[RPBE] a 4-atom Mo cluster on bare θ-TaN(0001), ending in Ta, unreacted with the surface (remark: the same calculation in r2SCAN+rVV10 missed its lab check): energy of the heaped or upright form less the flat-lying form = 1.56 eV
[RPBE] 2-atom Pt nucleus on an Ir(111) substrate, not reacted with the substrate (remark: the same calculation in r2SCAN+rVV10 missed its lab check): energy of the heaped or upright form less the flat-lying form = 1.96 eV
[DFT-PBEsol] Cu_6 cluster on the clean wurtzite ZnO(10-10) surface, not reacted with the substrate (remark: the same calculation in r2SCAN+rVV10 missed its lab check): energy of the heaped or upright form less the flat-lying form = 0.14 eV
[r2SCAN+rVV10] a 5-atom Ru cluster on monolayer h-BN, unreacted with the surface (remark: this method missed its lab check): energy of the heaped or upright form less the flat-lying form = -1.94 eV
[RPBE] cluster of 3 Ag atoms on TiN(111) where the next N layer is replaced in full by NH, not reacted with the substrate (remark: the same calculation in r2SCAN+rVV10 missed its lab check; an idealized termination): energy of the heaped or upright form less the flat-lying form = 0.52 eV
[DFT-PBEsol] Zn6 cluster adsorbed on the clean (-111) surface of monoclinic HfO2, not reacted with the substrate (remark: the same calculation in r2SCAN+rVV10 missed its lab check): energy of the heaped or upright form less the flat-lying form = -0.08 eV
[r2SCAN+rVV10] Ag_5 on clean TaC(100), not reacted with the substrate (remark: this method missed its lab check): energy of the heaped or upright form less the flat-lying form = 0.05 eV
[DFT-PBEsol] Sb_5 cluster on monolayer WS2, not reacted with the substrate (remark: the same calculation in r2SCAN+rVV10 missed its lab check): energy of the heaped or upright form less the flat-lying form = -1.08 eV
[r2SCAN+rVV10] a 4-atom W cluster on monolayer MoSe2, unreacted with the surface (remark: this method missed its lab check; rests on an intact structure that is metastable against reacting with the surface): energy of the heaped or upright form less the flat-lying form = -0.99 eV
[r2SCAN+rVV10] a 6-atom Pt cluster on graphene, unreacted with the surface (remark: this method missed its lab check; the flat form isn't level): energy of the heaped or upright form less the flat-lying form = -1.54 eV
[HSE06+D3(BJ)//r2SCAN+rVV10] Au_2 cluster on a 1T-HfS2 monolayer, not reacted with the substrate (remark: the same calculation in r2SCAN+rVV10 missed its lab check): energy of the heaped or upright form less the flat-lying form = -0.16 eV
[r2SCAN+rVV10] Ir_6 on clean MgO(100), not reacted with the substrate (remark: this method missed its lab check; the program warned about an electronic state): energy of the heaped or upright form less the flat-lying form = -2.09 eV